Calculated properties

Formula & Space group & Functional & Result \\
\hline
CoGaPdTi & F$\bar{4}$3m, #216 & DFT-r2SCAN & Ga 4s orbital occupancy per atom 1.2; mean energy of the filled gallium 4s states measured from the Fermi level -7.59 eV; Ga 4p orbital occupancy per atom 2.7; mean energy of the filled gallium 4p states measured from the Fermi level -3.61 eV \\
PdS$_{8}$V$_{4}$ & I$\bar{4}$m2, #119 & DFT-r2SCAN & Pd 4d orbital occupancy per atom 8.9; mean energy of the filled palladium 4d states measured from the Fermi level -3.02 eV; V 3d orbital occupancy per atom 3.7; mean energy of the filled vanadium 3d states measured from the Fermi level -2.66 eV; S 3p orbital occupancy per atom 4.5; mean energy of the filled sulfur 3p states measured from the Fermi level -3.73 eV \\
LaS$_{4}$Y$_{2}$ & Cmcm, #63 & DFT-r2SCAN & La 5d orbital occupancy per atom 1.8; La 4f orbital occupancy per atom 0.2; mean energy of the filled lanthanum 4f states measured from the Fermi level -3.31 eV; Y 4d orbital occupancy per atom 1.9; S 3p orbital occupancy per atom 4.7; mean energy of the filled sulfur 3p states measured from the Fermi level -4.75 eV \\
MnRhV$_{2}$ & P4/mmm, #123 & DFT-r2SCAN & V 3d orbital occupancy per atom 3.8; mean energy of the filled vanadium 3d states measured from the Fermi level -2.24 eV; Mn 3d orbital occupancy per atom 5.8; mean energy of the filled manganese 3d states measured from the Fermi level -2.68 eV; Rh 4d orbital occupancy per atom 8.3; mean energy of the filled rhodium 4d states measured from the Fermi level -3.51 eV \\
CoRhSiTi & F$\bar{4}$3m, #216 & DFT-r2SCAN & Ti 3d orbital occupancy per atom 2.9; mean energy of the filled titanium 3d states measured from the Fermi level -3.04 eV; Co 3d orbital occupancy per atom 7.8; mean energy of the filled cobalt 3d states measured from the Fermi level -2.79 eV; Rh 4d orbital occupancy per atom 8.3; mean energy of the filled rhodium 4d states measured from the Fermi level -4.04 eV \\
MgNiO$_{12}$P$_{3}$Ti & R3c, #161 & r2SCAN+U & O 2p orbital occupancy per atom 5.0; mean energy of the filled oxygen 2p states measured from the Fermi level -3.37 eV \\
Co$_{4}$NiRh & P$\bar{1}$, #2 & DFT-r2SCAN & Co 3d orbital occupancy per atom 7.7; mean energy of the filled cobalt 3d states measured from the Fermi level -2.94 eV; Ni 3d orbital occupancy per atom 8.8; mean energy of the filled nickel 3d states measured from the Fermi level -2.22 eV; Rh 4d orbital occupancy per atom 8.4; mean energy of the filled rhodium 4d states measured from the Fermi level -3.33 eV \\
Ca$_{2}$Ga$_{3}$Pt$_{4}$Ta & P$\bar{4}$m2, #115 & DFT-r2SCAN & Ta 5d orbital occupancy per atom 4.0; mean energy of the filled tantalum 5d states measured from the Fermi level -2.90 eV; Pt 5d orbital occupancy per atom 9.0; mean energy of the filled platinum 5d states measured from the Fermi level -3.94 eV; Ga 4s orbital occupancy per atom 1.3; mean energy of the filled gallium 4s states measured from the Fermi level -7.04 eV \\
FeV$_{5}$W$_{2}$ & I4/mmm, #139 & DFT-r2SCAN & V 3d orbital occupancy per atom 4.0; mean energy of the filled vanadium 3d states measured from the Fermi level -1.61 eV; W 5d orbital occupancy per atom 5.1; mean energy of the filled tungsten 5d states measured from the Fermi level -2.37 eV; Fe 3d orbital occupancy per atom 6.7; mean energy of the filled iron 3d states measured from the Fermi level -2.41 eV \\
B$_{4}$Co$_{4}$U & P4$_{2}$/nmc, #137 & DFT-r2SCAN & U 6d orbital occupancy per atom 3.0; mean energy of the filled uranium 6d states measured from the Fermi level -4.43 eV; U 5f orbital occupancy per atom 2.8; mean energy of the filled uranium 5f states measured from the Fermi level -1.21 eV; Co 3d orbital occupancy per atom 7.8; mean energy of the filled cobalt 3d states measured from the Fermi level -2.67 eV \\
(C12H14N2)Cl2 & P-1 & r2SCAN+rVV10 & C 2p orbital occupancy per atom 2.8; occupied C 2p band centre relative to the VBM -4.89 eV; H 1s orbital occupancy per atom 0.6; occupied H 1s band centre relative to the VBM -5.48 eV; N 2p orbital occupancy per atom 3.4; occupied N 2p band centre relative to the VBM -6.60 eV \\
RbLiCu$_{2}$(SO$_{4}$)$_{2}$(OH)·H$_{2}$O & Cm, #8 & r2SCAN+U & Rb 4p orbital occupancy per atom 6.0; occupied Rb 4p band centre relative to the VBM -10.31 eV; Cu 3d orbital occupancy per atom 9.5; occupied Cu 3d band centre relative to the VBM -2.86 eV; H 1s orbital occupancy per atom 0.3; occupied H 1s band centre relative to the VBM -9.48 eV \\
CoF$_{6}$Tc & R$\bar{3}$, #148 & r2SCAN+U & Co 3d orbital occupancy per atom 7.1; occupied Co 3d band centre relative to the VBM -2.47 eV; Tc 4d orbital occupancy per atom 4.5; occupied Tc 4d band centre relative to the VBM -3.35 eV; F 2p orbital occupancy per atom 5.6; occupied F 2p band centre relative to the VBM -4.43 eV \\
CsH2PO2 & Pnma & DFT-r2SCAN & O 2p orbital occupancy per atom 5.1; occupied O 2p band centre relative to the VBM -1.62 eV \\
ordered Cs$_{0.5}$K$_{0.5}$NO$_{3}$ & C2/c, #15 & DFT-r2SCAN & O 2p orbital occupancy per atom 4.5; occupied O 2p band centre relative to the VBM -2.99 eV \\
HfZrRh & Cmcm & DFT-r2SCAN & Hf 5d orbital occupancy per atom 2.9; mean energy of the filled hafnium 5d states measured from the Fermi level -1.95 eV; Zr 4d orbital occupancy per atom 3.1; mean energy of the filled zirconium 4d states measured from the Fermi level -1.90 eV; Rh 4d orbital occupancy per atom 8.3; mean energy of the filled rhodium 4d states measured from the Fermi level -3.10 eV \\
Ba3Gd2IrO9 & P-3m1 & DFT-r2SCAN & Ba 5p orbital occupancy per atom 5.9; occupied Ba 5p band centre relative to the VBM -11.52 eV; Gd 5d orbital occupancy per atom 1.4; occupied Gd 5d band centre relative to the VBM -2.51 eV; Gd 4f orbital occupancy per atom 7.1; occupied Gd 4f band centre relative to the VBM -1.88 eV \\
AgAuLa & Pmma, #51 & DFT-r2SCAN & Au 5d orbital occupancy per atom 9.6; mean energy of the filled gold 5d states measured from the Fermi level -4.83 eV \\
Fe$_{2}$PtW & I$\bar{4}$m2, #119 & DFT-r2SCAN & W 5d orbital occupancy per atom 5.0; mean energy of the filled tungsten 5d states measured from the Fermi level -3.37 eV; Fe 3d orbital occupancy per atom 6.7; mean energy of the filled iron 3d states measured from the Fermi level -2.74 eV; Pt 5d orbital occupancy per atom 8.8; mean energy of the filled platinum 5d states measured from the Fermi level -4.74 eV \\
ordered Mg$_{1.5}$Zn$_{2.5}$Ag & P$\bar{1}$, #2 & DFT-r2SCAN & Ag 4d orbital occupancy per atom 9.9; mean energy of the filled silver 4d states measured from the Fermi level -5.45 eV; Zn 3d orbital occupancy per atom 10; mean energy of the filled zinc 3d states measured from the Fermi level -7.80 eV \\
Au$_{3}$Sn$_{4}$U$_{3}$ & I$\bar{4}$3d, #220 & DFT-r2SCAN & Sn 5s orbital occupancy per atom 1.4; mean energy of the filled tin 5s states measured from the Fermi level -7.27 eV; Sn 5p orbital occupancy per atom 2.7; mean energy of the filled tin 5p states measured from the Fermi level -2.49 eV \\
AuSn5As4 & I4/mmm & DFT-r2SCAN & Au 5d orbital occupancy per atom 9.6; mean energy of the filled gold 5d states measured from the Fermi level -4.79 eV; Sn 5s orbital occupancy per atom 1.6; mean energy of the filled tin 5s states measured from the Fermi level -6.77 eV; Sn 5p orbital occupancy per atom 2.2; As 4s orbital occupancy per atom 1.7 \\
Fe$_{3}$La$_{2}$Si$_{5}$ & Ibam, #72 & DFT-r2SCAN & La 5d orbital occupancy per atom 2.5; mean energy of the filled lanthanum 5d states measured from the Fermi level -2.99 eV; La 4f orbital occupancy per atom 0.2; mean energy of the filled lanthanum 4f states measured from the Fermi level -1.92 eV; Fe 3d orbital occupancy per atom 6.9; mean energy of the filled iron 3d states measured from the Fermi level -2.30 eV \\
CeIr$_{2}$P$_{2}$Th & P$\bar{3}$m1, #164 & DFT-r2SCAN & Th 5f orbital occupancy per atom 0.7; mean energy of the filled thorium 5f states measured from the Fermi level -2.04 eV; Ir 5d orbital occupancy per atom 8.0; mean energy of the filled iridium 5d states measured from the Fermi level -3.12 eV; P 3p orbital occupancy per atom 3.5; mean energy of the filled phosphorus 3p states measured from the Fermi level -4.17 eV \\
Ge$_{5}$Nb$_{4}$Pt$_{5}$ & I$\bar{4}$, #82 & DFT-r2SCAN & Nb 4d orbital occupancy per atom 4.1; occupied Nb 4d band centre relative to the VBM -2.54 eV; Pt 5d orbital occupancy per atom 8.7; occupied Pt 5d band centre relative to the VBM -4.16 eV; Ge 4s orbital occupancy per atom 1.5; occupied Ge 4s band centre relative to the VBM -8.45 eV \\
LaMg11Cu & C2/m & DFT-r2SCAN & La 5d orbital occupancy per atom 3.2; mean energy of the filled lanthanum 5d states measured from the Fermi level -1.22 eV; La 4f orbital occupancy per atom 0.1; mean energy of the filled lanthanum 4f states measured from the Fermi level -0.91 eV; Cu 3d orbital occupancy per atom 9.9; mean energy of the filled copper 3d states measured from the Fermi level -2.93 eV \\
BaMo$_{4}$O$_{16}$Y$_{2}$ & C2/c, #15 & DFT-r2SCAN & O 2p orbital occupancy per atom 4.8; occupied O 2p band centre relative to the VBM -2.13 eV \\
As$_{4}$Hf$_{3}$NiPd$_{3}$ & Pm, #6 & DFT-r2SCAN & As 4s orbital occupancy per atom 1.5; mean energy of the filled arsenic 4s states measured from the Fermi level -12.18 eV; As 4p orbital occupancy per atom 3.7; mean energy of the filled arsenic 4p states measured from the Fermi level -4.34 eV \\
Tl$_{2}$Zn(H$_{2}$P$_{2}$O$_{7}$)$_{2}$·2H$_{2}$O & P$\bar{1}$, #2 & DFT-r2SCAN & Tl 6s orbital occupancy per atom 2.0; occupied Tl 6s band centre relative to the VBM -1.81 eV; Tl 6p orbital occupancy per atom 0.4; occupied Tl 6p band centre relative to the VBM -2.82 eV; Zn 3d orbital occupancy per atom 10; occupied Zn 3d band centre relative to the VBM -3.20 eV \\
NaLi2TiCl6 & P1 & r2SCAN+U & Ti 3d orbital occupancy per atom 2.4; occupied Ti 3d band centre relative to the VBM -2.53 eV; Cl 3p orbital occupancy per atom 5.6; occupied Cl 3p band centre relative to the VBM -2.98 eV \\
CrFe$_{2}$Mn & P4mm, #99 & DFT-r2SCAN & Cr 3d orbital occupancy per atom 5.1; mean energy of the filled chromium 3d states measured from the Fermi level -2.75 eV; Mn 3d orbital occupancy per atom 5.7; mean energy of the filled manganese 3d states measured from the Fermi level -2.49 eV; Fe 3d orbital occupancy per atom 6.8; mean energy of the filled iron 3d states measured from the Fermi level -2.56 eV \\
AgRb$_{2}$S$_{4}$Sb & P2$_{1}$/c, #14 & r2SCAN+rVV10 & Rb 4p orbital occupancy per atom 6.0; occupied Rb 4p band centre relative to the VBM -10.21 eV; Ag 4d orbital occupancy per atom 9.8; occupied Ag 4d band centre relative to the VBM -2.65 eV; Sb 5s orbital occupancy per atom 1.3; occupied Sb 5s band centre relative to the VBM -10.61 eV \\